Simulation summary

With GGA-PBEsol, we obtain for a neutral Cd vacancy in cadmium zinc oxide CdZn2O3 (space group Cmc2_1, No. 36) (24-atom cell) (remark: doubtful: the moment doesn't fit the electron count, so bands are partly filled on this k-mesh) a net spin moment of the cell of 1.468 μB and a largest spin moment on one atom of 0.321 μB.

With HSE06@PBE, we obtain for the (100) surface plane of Hg1 Mg2 Se1 Te2 (space group Imm2, No. 44) (9.0 Å film) a computed band gap of 2.24 eV.

Calculations on a neutral O vacancy (next to 1 Ge) in Ge1 O8 Si1 Sn2 (space group C2, No. 5) (24-atom cell, from the pure elements) with GGA-PBE (remark: doubtful: it includes the strain energy of another functional's geometry) yield a defect formation energy of 2.91 eV.

With GGA-PBEsol, we obtain for a neutral Al vacancy (site 1 of 3) in ScIn2Al3N6 (space group P3m1) (36-atom cell, from the pure elements) a defect formation energy of 8.90 eV.

With r2SCAN+SOC, we obtain for CuSnO2 (space group P4mm) a density of states within about 0.2 eV of the Fermi level of 0.311 states/eV per atom and a mean Fermi velocity of 4.182 10⁵ m/s.

With DFT-LDA, we obtain for the (11-20) surface plane of wurtzite aluminum phosphide (space group P6_3mc, No. 186) (15.5 Å film) an ionization potential of 5.65 eV.

Calculations on Sn2GeSiC2N8 (space group Pm) with PET-OMat-S+D3(BJ) (machine-learned potential) (remark: doubtful: the cell and its end members may not have kept one structure) yield an energy of mixing from Sn2GeSi3N8 and Sn2GeC3N8 in the Pm structure of 18.46 meV/atom.

Calculations on the (100) surface plane of potassium gold germanide K3AuGe4 (space group Pmmn, No. 59) (16.4 Å film) with r2SCAN meta-GGA yield a computed smallest direct gap of 0.374 eV.